Simulation summary

* Nd2CuSbSe5 (Pnma): derived from perturbation theory for the dielectric response (r2SCAN) ⟨Z*⟩(Sb) 5.85 e, refractive index for light polarised along the slowest principal axis 3.98